{"formula": "PbSiO4", "sg": "I4_1/amd", "xc": "r²SCAN, averaged at 300 K", "mean hole effective mass mh* [m_0]": 3.23}
{"formula": "CaIr2Si2", "sg": "I4/mmm", "xc": "r²SCAN+rVV10", "ρ_calc [g/cm³]": 9.66, "energy relative to the most stable decomposition products [meV atom⁻¹]": -118, "cohesive energy per atom [eV/atom]": 6.41, "D(EF) [per eV per atom]": 0.26}
{"formula": "Be10P2Se7", "sg": "P3m1", "xc": "hybrid DFT (HSE06)", "computed bandgap energy [eV]": 2.18}
{"formula": "Zr2MnLi4Br12", "sg": "Cmmm", "xc": "r²SCAN+rVV10", "volume [Å3/atom]": 25.3}
{"formula": "Sn2InCa", "sg": "P4/mmm", "xc": "DFT (r2SCAN)", "total magnetic moment per atom [μB/atom]": 0.00}
{"formula": "Tc2ReTa3", "sg": "P-3m1", "xc": "PBEsol, harmonic", "lowest zone-centre optic phonon wavenumber calculated with PBEsol (negative when imaginary) [cm-1]": 150, "PBEsol wavenumber of the highest mode at q = 0 with no LO-TO correction [cm-1]": 238, "min ωph(q) over cell-doubling q (PBEsol, < 0 if imaginary) [cm-1]": 88, "largest imaginary phonon frequency from PBEsol (shown as negative, 0 if none) [cm-1]": 0, "PBEsol highest phonon frequency ω_max [cm-1]": 245, "average phonon frequency (PBEsol) [cm-1]": 174}
{"formula": "PbIn4SrTe2", "sg": "Cmcm", "xc": "r²SCAN+rVV10", "ρ_calc [g/cm³]": 6.73, "energy relative to the most stable decomposition products [meV atom⁻¹]": 57, "cohesive energy per atom [eV/atom]": 3.16, "D(EF) [per eV per atom]": 0.23}
{"formula": "CrInTe3", "sg": "R3c", "xc": "r²SCAN+rVV10", "highest magnetic moment on any atom [μ_B]": 3.21, "magnetic polarization J [T]": 0.25, "magnitude of the spin polarization at the Fermi level [%]": 89, "energy gain of the FM state over the most stable alternative spin configuration [meV per magnetic atom]": 8}